Formula & Space group & System & Functional & Remark & Result \\
\hline
clean Ge(001)-2×1 & - & reaction GeCl2(g) → GeCl2* (addition to dangling bonds; the Ge atom bridges the two sites) at neighbouring atoms of two dimers in one row (bare Ge and bare Ge), 2.56 nm² cell & r2SCAN+rVV10 & - & ZPE correction to the reaction energy, separated reactants → product 0.04 eV \\
HF-promoted hydrolytic cleavage of the B–F bond in the [B(OH)$_2$F-F]⁻ anion in water & - & dissociative mechanism, 3 additional explicit waters, etchant concentration 1 mol/L & r2SCAN-D4/SMD//B3LYP-D4 & this method missed its lab check & Gibbs energy of activation at 25 °C taken as the largest increase from the reactants or any preceding minimum 44.2 kJ mol⁻¹; log10 of the per-bond transition state theory rate in s⁻¹ at 25 °C in 1 M etchant 5.1 \\
InGaZnO4 (R3m) with Si on 11.1% of the Zn sites (1.4×10²¹ cm⁻³) & - & crystal with Ga and Zn in separate layers, periodic array of neutral dopants, at the undoped r2SCAN lattice, no spin-orbit coupling & r²SCAN & the same calculation in HSE06 missed its lab check & band-filling shift of the absorption edge for as many electrons in the rigid bands of the dopant-free host 1.882 eV; rigid-band electron optical effective mass of the undoped host at equal carrier density 0.639 m_e; unscreened free-carrier plasma energy from rigid filling of the undoped host's conduction bands to the same electron concentration 2.42 eV \\
amorphous InGaZnO$_4$ & - & Zn atom (bonded to 3 O and 1 H; to 4 O without the defect; 1.73 Å from the defect) at interstitial H (charge -1; as H on metal; nearest metals Zn at 1.7 Å, Zn at 1.7 Å, Ga at 2.2 Å, In at 2.8 Å and In at 3.0 Å) & r²SCAN & such values missed their lab check; a learned potential made the glass; usually not the lowest form at this charge & ⁶⁷Zn NMR quadrupolar coupling parameter C_Q 16.9 MHz; EFG asymmetry parameter η 0.78 \\
IrH(PF$_3$)(ads) → Ir(PF$_3$)(ads) + H(ads) on IrAl(110) with mixed Al/Ir termination & - & - & RPBE//rev-vdW-DF2 & this method puts whole depositions too far uphill & reaction energy for separately adsorbed reactants and products 0.16 eV \\
the gas-phase reaction RhCp(C2H4)(CO) → RhCp(C2H4) + CO & - & - & CCSD(T)//PBE0-D3(BJ) & not checked against measurements & bond dissociation enthalpy (BDE) at 298 K 205.0 kJ mol⁻¹ \\
WSi2 & I4/mmm & randomly placed Si vacancies, 5.8 per 100 lattice sites, or 9% of the Si sites & r2SCAN on PBEsol geometries & - & rough proportion of the projected density of states (PDOS) at the Fermi energy due to tungsten 91 %; rough proportion of the projected density of states (PDOS) at the Fermi energy due to silicon 9 % \\
free pair of neutral indium and thallium atoms & - & lowest state found, referenced to the free atoms & scalar-relativistic Hartree-Fock & not checked against measurements & energy relative to the separated atoms at R = 0.4 Å 8667.4 eV; energy relative to the separated atoms at R = 0.45 Å 6063.4 eV; energy relative to the separated atoms at R = 0.5 Å 4394.0 eV; energy relative to the separated atoms at R = 0.6 Å 2477.5 eV; energy relative to the separated atoms at R = 0.7 Å 1441.0 eV; energy relative to the separated atoms at R = 0.8 Å 861.1 eV \\
amorphous oxide of Ga and Zn in the atomic ratio 1:1 & - & Zn atom (neighbours O at 1.90, 1.91, 2.05 and 2.07 Å; nearest metal Ga at 2.81 Å; 2.26 Å from the defect) at an O vacancy (charge +1; the missing O was bonded to 1 Ga and 2 Zn; nearest metals Ga at 1.6 Å, Zn at 1.8 Å, Zn at 2.3 Å, Ga at 3.1 Å and Ga at 3.5 Å) & HSE06 on r2SCAN geometries & not checked against measurements; a learned potential made the glass; the isotropic part lacks core polarization; this form is never the stable one in HSE06 & Fermi contact term a$_{iso}$ for ⁶⁷Zn -9.2 MHz; smallest-magnitude principal component of the zinc-67 hyperfine interaction -8.2 MHz; ⁶⁷Zn HFC tensor principal value of intermediate magnitude -9.0 MHz; largest-magnitude principal value of the ⁶⁷Zn hyperfine tensor -10.6 MHz \\
4H-carborundum & - & C$_{Si}$-P$_{Si}$ pair, 4H polytype, charge +1, C1 symmetry, local vibrational mode: the 2nd highest of 7, mostly of atoms other than the defect's C and P, in a phonon gap & r²SCAN & - & fraction of the mode's kinetic energy localized on the defect's C atom 0.03 \\
bare Si(100) in the p(2×2) buckled-dimer reconstruction & - & Cl atom (bonded to Si of the surface; one of 2 alike) of reacted WOCl4 (split into Cl2OW (on Si) and 2 × Cl (on Si)), coverage = 0.85/nm2 & HSE06 ΔSCF on r2SCAN+rVV10 geometries & not checked against measurements; other products may be lower & ΔE$_B$(Cl 2p3/2) relative to W-bonded Cl in WOCl$_4$ gas -2.09 eV \\
Ge(OEt)4 adsorbed on bare Cu(111) & - & coverage 0.67 per nm², reacted: split into GeC6H15O3 (on Cu) and C2H5O (on Cu), 1 Ge-O bond opened & vdW-DF2 & the same calculation in r2SCAN+rVV10 missed its lab check; other products may be lower & ΔE$_{ads}$, reactive, from the gas phase (exothermic < 0) -1.55 eV \\
gaseous ZrCl(NH2) & - & name: amidochlorozirconium & B2GP-PLYP-D3(BJ)//ωB97X-D3(BJ) & the singlet is spin-contaminated, so the true gap may differ much; a ground state's spin is unsure & electronic energy of the singlet state with respect to the triplet state 0.09 eV \\
amorphous Al2O3 with 7.2 OH per nm² & - & reaction O-H* + APTES → O-Si(OEt)2(C3H8N)* + EtOH (APTES = (3-aminopropyl)triethoxysilane), 1.11 nm² cell & rev-vdW-DF2//r2SCAN+rVV10 & r2SCAN+rVV10 missed its lab check on barriers; crowded by its periodic images; one patch of a glass that a learned potential made; the slab has a lower form & activation barrier from the adsorbed state 1.23 eV; ΔE‡ relative to the separated reactants -0.86 eV \\
ordered Ge$_{0.25}$Si$_{0.75}$ & P$\bar{4}$m2 & Ni$_{Si}$ defect, ordered alloy, 1c site coordinated by 4 Si (mean distance 2.36 Å), elemental reservoirs & r2SCAN with HSE06 band edges & not checked against measurements & formation energy (E$_F$ = E$_g$/2) 1.68 eV; most stable charge state with the Fermi level at midgap 0.00 e \\
wurtzite Al$_{0.75}$Sc$_{0.25}$N doped with 16.7% La on the cation sites & - & (0001) film, -1% biaxial strain, one Al$_{28}$Sc$_{12}$La$_8$N$_{48}$ SQS & r2SCAN+rVV10 & - & mean Z* of Al normal to the c axis 2.66 e; Z*$_{33}$(Al), mean, with axis 3 along c 2.74 e; mean Z* of La normal to the c axis 3.89 e; Z*$_{33}$(La), mean, with axis 3 along c 3.91 e; mean Z* of Sc normal to the c axis 3.12 e; Z*$_{33}$(Sc), mean, with axis 3 along c 3.30 e \\